According to DFT-r2SCAN, Ta2Cu in I4/mmm, no. 139 has an absorption cross section per unit volume of a small sphere in water from 400 to 700 nm of 14 μm²/μm³ and an absorption cross section per unit volume of a small sphere in water from 700 to 1350 nm of 4.4 μm²/μm³.

At the DFT-r2SCAN level, AgAu12Zn3 in P4/mmm, no. 123 shows an absorption cross section per unit volume of a small sphere in water from 400 to 700 nm of 28 μm²/μm³ and an absorption cross section per unit volume of a small sphere in water from 700 to 1350 nm of 1.4 μm²/μm³.

At the DFT-r2SCAN level, YCuAu in P-6m2, no. 187 shows an absorption cross section per unit volume of a small sphere in water from 400 to 700 nm of 30 μm²/μm³ and an absorption cross section per unit volume of a small sphere in water from 700 to 1350 nm of 3.9 μm²/μm³.

At the DFT-r2SCAN level, HfPt6In in P4/mmm, no. 123 shows an absorption cross section per unit volume of a small sphere in water from 400 to 700 nm of 9.3 μm²/μm³ and an absorption cross section per unit volume of a small sphere in water from 700 to 1350 nm of 2.8 μm²/μm³.